Calculated properties

crystal & system & theory & remark & thermodynamic transition level ε(+2/+1) relative to the Si valence band maximum [eV] & E$_C$ − E$_t$ (+2/+1, Si) [eV] & ε(+2/+1) − E$_{VBM}$, a-SiO$_2$ [eV] & (+2/+1) charge transition level below the CBM of amorphous SiO$_2$ [eV] & thermodynamic transition level ε(+2/0) relative to the Si valence band maximum [eV] & E$_C$ − E$_t$ (+2/0, Si) [eV] \\
\hline
O vacancy near the interface of SiO2 on Si(001) under 1.5% biaxial tension & 2.7 Å from interface 1 in a-SiO$_2$, coordinated by 2 Si & HSE06 & one site in one model; one charge is only metastable; not converged with the cell's size; this method missed its lab check & -0.10 & 0.97 & 3.59 & 3.88 & -1.59 & 2.47 \\